Calculations on Al1 Ba1 Ge1 In2 in Imm2, No. 44 with PET-OMat-S (machine-learned potential) yield a lowest zone-centre optic mode frequency (negative when imaginary) of 36.84 cm^-1.
With HISS, we obtain for O3 W1 in P-421m, No. 113 a lowest zone-centre optic mode frequency (negative when imaginary) of 24.09 cm^-1.
With HSE06, we obtain for Cu6 Sc1 Y1 in P4/mmm, No. 123 a lowest zone-centre optic mode frequency (negative when imaginary) of -50.44 cm^-1.
Calculations on Ag1 O2 Sc1 in P63/mmc, No. 194 with PET-OMAD-S (machine-learned potential) yield a lowest zone-centre optic mode frequency (negative when imaginary) of 17.67 cm^-1, an average κL at 300 K of 16.72 W/m·K, a basal-plane (⊥ c) lattice thermal conductivity at T = 300 K of 15.19 W/m·K, a κL along the c axis at 300 K of 19.77 W/m·K and an average lattice thermal conductivity of the isotopically pure crystal at 300 K of 16.77 W/m·K.
Calculations on Hg1 Mg1 S4 Zn2 in R3m, No. 160 with PBEsol yield a lowest zone-centre optic mode frequency (negative when imaginary) of 30.85 cm^-1.
Calculations on CaGeF6 in R-3m with r2SCAN yield a lowest zone-centre optic mode frequency (negative when imaginary) of -53.65 cm^-1, a direction-averaged optical dielectric constant of 2.241, an isotropically averaged refractive index n(λ → ∞) of 1.497 and a birefringence n∥ − n⊥ relative to the optic axis of 0.031.
With HSE06, we obtain for La4 N3 in Pm-3m, No. 221 a lowest zone-centre optic mode frequency (negative when imaginary) of 93.17 cm^-1.
Calculations on ordered Sn0.625Si0.375 in Amm2, No. 38 with PET-OMAD-S (machine-learned potential) yield a lowest zone-centre optic mode frequency (negative when imaginary) of 27.04 cm^-1.